DFT results

HSE06 run on A15 V3Co finished: density of states within about 0.2 eV of the Fermi level = 0.341 states/eV per atom
r²SCAN run on trigonal RhCuAl (P-3m1, #164) finished: density of states within about 0.2 eV of the Fermi level = 0.468 states/eV per atom, Drude plasma energy (mean over directions) = 5.714 eV, Drude plasma energy (in the basal plane) = 5.833 eV, Drude plasma energy (along c) = 5.470 eV, resistivity times mean free path, ρλ (mean over directions) = 9.400 10⁻¹⁶ Ω m², resistivity times mean free path, ρλ (in the basal plane) = 8.751 10⁻¹⁶ Ω m²
r²SCAN-L run on tetragonal VCuAl2 (P4/mmm, #123), on the lattice of VPtAl2 finished: density of states within about 0.2 eV of the Fermi level = 0.413 states/eV per atom, mean Fermi velocity = 3.725 10⁵ m/s
r²SCAN+rVV10 run on MnMoF6 (R-3) finished: density of states within about 0.2 eV of the Fermi level = 0.617 states/eV per atom, spin polarisation near the Fermi level = 100 %, largest spin moment on one atom = 4.262 μB
TPSS run on cubic Pd3In (Pm-3m, #221), +2% uniaxial strain along [001] finished: density of states within about 0.2 eV of the Fermi level = 0.811 states/eV per atom, mean Fermi velocity = 3.556 10⁵ m/s, energy relative to the unstrained cell = 1.010 meV/atom, uniaxial stress, positive in tension = 1.240 GPa
r²SCAN run on hexagonal V4AuSnC2 (P-6m2, #187) finished: density of states within about 0.2 eV of the Fermi level = 0.658 states/eV per atom
PBEsol run on rhombohedral HfInSeS (R3m, #160) finished: density of states within about 0.2 eV of the Fermi level = 0.420 states/eV per atom, mean Fermi velocity = 5.112 10⁵ m/s, Drude plasma energy (mean over directions) = 3.774 eV, Drude plasma energy (in the basal plane) = 4.342 eV, Drude plasma energy (along c) = 2.239 eV, resistivity times mean free path, ρλ (mean over directions) = 20.05 10⁻¹⁶ Ω m²
HSE06 run on trigonal Hg2B (P-3m1, #164) finished: density of states within about 0.2 eV of the Fermi level = 0.290 states/eV per atom